DFT results

We ran DFT (r2SCAN) on Ag<sub>2</sub>Au<sub>3</sub>Ga<sub>2</sub> [C2/m] and found that its mean Bader basin volume (Ag) is 17.4 Å³, its mean Bader basin volume (Au) is 20.2 Å³ and its mean Bader basin volume (Ga) is 13.3 Å³.

When C15 ZrZn<sub>2</sub> [Fd-3m] is calculated with DFT (r2SCAN), the mean Bader charge (Zr) is 1.11 e and the mean Bader charge (Zn) is -0.56 e.

We ran DFT (r2SCAN) on rosiaite-type lead metaantimonate and found that its mean electron mass is 0.44 electron masses.

We ran DFT (r2SCAN) on ordered AmSe<sub>1.75</sub>S<sub>0.25</sub> [P1] and found that its volume is 23.9 Å³ per atom.

We ran r2SCAN+U shifted to the HSE06 gap on MgCoF5 [P21/c] and found that its refractive index at 589 nm (along c) is 1.51, its refractive index at 589 nm (perpendicular to the bc plane) is 1.57 and its refractive index at 589 nm (along b) is 1.59.

We ran DFT (r2SCAN) on Ir2ZnGa2 [P4/mbm] and found that its plasma frequency is 5.35 eV, its rms Fermi velocity is 7.87 ×10⁵ m/s, its resistivity times mean free path is 14.0 ×10⁻¹⁶ Ω m², its lowest plasma frequency is 4.73 eV, its highest plasma frequency is 5.63 eV and its resistivity times mean free path along best axis is 13.3 ×10⁻¹⁶ Ω m².

We ran DFT (r2SCAN) on Zr<sub>2</sub>V<sub>3</sub>Ru [R-3m] and found that its mean Bader basin volume (Zr) is 15.3 Å³, its mean Bader basin volume (V) is 14.8 Å³ and its mean Bader basin volume (Ru) is 23.8 Å³.

When Sr<sub>2</sub>Mg<sub>3</sub>Zn<sub>4</sub> [Cmce] is calculated with DFT (r2SCAN), the reflectance (450 nm) is 63 %, the reflectance (550 nm) is 71 %, the reflectance (633 nm) is 76 % and the reflectance (650 nm) is 76 %.

When C<sub>2</sub>H<sub>6</sub>O<sub>2</sub>N<sub>4</sub> [P2<sub>1</sub>/c] is calculated with r2SCAN+rVV10 shifted to the HSE06 gap, the refractive index at long wavelengths is 1.69, the electronic permittivity is 2.85, the refractive index at 589 nm is 1.71, the birefringence at long wavelengths is 0.293, the birefringence at 589 nm is 0.319 and the Abbe number is 40.

We ran DFT (r2SCAN) on TiTaS<sub>3</sub> [P2<sub>1</sub>/m] and found that its nearest neighbours (Ta–S) is 2.39 Å and its nearest neighbours (Ti–S) is 2.41 Å.

When YTh3O8 [C2/m] is calculated with hybrid DFT (HSE06), the theoretical band gap is 1.88 eV.

When Cs4KHg3F12 [Im-3m] is calculated with DFT (r2SCAN), the volume is 19.9 Å³ per atom.

We ran DFT (r2SCAN) on ScAg4Sn [P6/mmm] and found that its absorption of a small sphere in water (400 to 700 nm) is 20 μm²/μm³ and its absorption of a small sphere in water (700 to 1350 nm) is 4.5 μm²/μm³.

When C<sub>14</sub>H<sub>22</sub>Cl<sub>4</sub>N<sub>4</sub> [P-1] is calculated with DFT (r2SCAN), the r2SCAN gap without the coupling is 3.08 eV.

In the lab, FeCl3 (rhombohedral) shows an ordered moment of 4.3 μB (for Fe, neutron diffraction). When FeCl3 [P312] is calculated with hybrid DFT (HSE06), the sizes of the largest moments within atomic spheres (Fe) is 4.11 μB and the sizes of the largest moments within atomic spheres (Cl) is 0.21 μB.

We ran DFT (r2SCAN) on Mg<sub>4</sub>Ta<sub>3</sub>NbN<sub>8</sub> [R-3m] and found that its electrons per atom (filled shells, Ta 5d) is 3.0, its band centre from the Fermi level (filled shells, Ta 5d) is -5.04 eV, its electrons per atom (filled shells, Nb 4d) is 3.3, its band centre from the Fermi level (filled shells, Nb 4d) is -4.46 eV, its electrons per atom (filled shells, N 2p) is 4.5 and its band centre from the Fermi level (filled shells, N 2p) is -5.01 eV.

We ran r2SCAN+rVV10 on Na<sub>3</sub>Sr<sub>3</sub>Bi<sub>2</sub>P [P-62m] and found that its nearest neighbours (Na–P) is 3.03 Å, its nearest neighbours (Sr–P) is 3.19 Å and its nearest neighbours (Na–Bi) is 3.22 Å.

When Au2Zn5 [C2/c] is calculated with DFT (r2SCAN), the bulk modulus is 103 GPa.

When TiGaAl<sub>2</sub> [I4/mmm] is calculated with DFT (r2SCAN), the field gradient Vzz (Ti) is -2.87 ×10²¹ V/m², the field gradient's asymmetry (Ti) is 0.00, the quadrupole coupling size (Ti) is 17.2 MHz, the highest NQR line (Ti) is 3.68 MHz, the field gradient Vzz (Ga) is 9.98 ×10²¹ V/m² and the field gradient's asymmetry (Ga) is 0.00.

We ran r2SCAN+rVV10 on AuSb3Se3 [P21/m] and found that its states at Fermi level with spin-orbit coupling is 0.32 per eV per atom.

When Ruddlesden-Popper Sr<sub>3</sub>Fe<sub>2</sub>O<sub>6</sub> is calculated with r2SCAN+U, the distance to the next valence band of its spin is 0.00 eV.

We ran DFT (r2SCAN) on Zr<sub>2</sub>WIn [P4/mmm] and found that its interband ε2 (3 eV) is 26 and its interband ε2 (5 eV) is 12.

When skutterudite Rh<sub>2</sub>Ge<sub>3</sub>Se<sub>3</sub> is calculated with DFT (r2SCAN), the nearest neighbours (Rh–Ge) is 2.39 Å and the nearest neighbours (Rh–Se) is 2.50 Å.

We ran r2SCAN+rVV10 shifted to the HSE06 gap on C<sub>32</sub>H<sub>30</sub>Cl<sub>2</sub>N<sub>6</sub>Pd [C2] and found that its refractive index at long wavelengths is 1.77, its electronic permittivity is 3.13, its refractive index at 589 nm is 1.81, its birefringence at long wavelengths is 0.143, its birefringence at 589 nm is 0.159 and its Abbe number is 26.

When Ba<sub>3</sub>PbUS<sub>6</sub> [R-3c] is calculated with r2SCAN+rVV10, the largest spin moment within a sphere is 1.89 μB and the best other order less best altermagnet is -17 meV per magnetic atom.

When Ba<sub>3</sub>NbF<sub>10</sub> [Cmcm] is calculated with r2SCAN shifted to the HSE06 gap, the refractive index at 589 nm (along a) is 1.59, the refractive index at 589 nm (along b) is 1.58 and the refractive index at 589 nm (along c) is 1.59.

We ran DFT (r2SCAN) on La3Fe4Al2 [C2/m] and found that its log moment slope with log volume is 0.82 and its hydrostatic bulk modulus is 58.9 GPa.

When delta-germanium disulfide [I4<sub>1</sub>/acd] is calculated with r2SCAN+rVV10, the distance to the next valence band is 0.00 eV.

When C<sub>26</sub>H<sub>24</sub>N<sub>2</sub>O<sub>6</sub> [P-1] is calculated with r2SCAN+rVV10, the shear modulus is 4.0 GPa, the Young's modulus is 10.9 GPa, the Poisson ratio is 0.37, the density is 1.47 g/cm³, the hydrostatic bulk modulus is 13.4 GPa and the universal anisotropy index is 5.5.

When C<sub>15</sub>H<sub>10</sub>Cl<sub>2</sub>O [P-1] is calculated with r2SCAN+rVV10, the theoretical band gap is 2.26 eV.

We ran DFT (r2SCAN) on Ti<sub>2</sub>GeO<sub>6</sub> [P4<sub>2</sub>/mnm] and found that its mean electron mass is 1.30 electron masses.

When Ca4Pt2N [I4/mmm] is calculated with DFT (r2SCAN), the absorption of a small sphere in water (400 to 700 nm) is 15 μm²/μm³ and the absorption of a small sphere in water (700 to 1350 nm) is 6.5 μm²/μm³.